infinite-layer nickelate GdNiO2 was studied in PBEsol+U, where its net moment equals 1.79 μB per atom.
KMnVF6 (space group P312, No. 149) (biaxially strained by -2% in the (0001) plane) was studied in PBEsol, where its net moment equals 0.78 μB per atom.
Cr3Co (space group Pm-3n, No. 223) was studied in r2SCAN, where its net moment equals 0.69 μB per atom.
Within r2SCAN, MnFeCo4Ga2 (space group P4/mmm, No. 123) is found to have a net moment of 1.24 μB per atom.
Within PBEsol, CrAu3 (space group Pm-3m, No. 221) (biaxially strained by +2% in the (001) plane) is found to have a net moment of 1.12 μB per atom.
Mn2P2O7 (space group P21/c) was studied in r2SCAN, where its net moment equals 0.91 μB per atom.
Within LDA+SOC, RuFe2ZnC (space group P4/mmm, No. 123) (under 5 GPa) is found to have a net moment of 0.64 μB per atom.
InCuFe2Te4 (space group I-42m, No. 121) was studied in r2SCAN, where its net moment equals 0.00 μB per atom.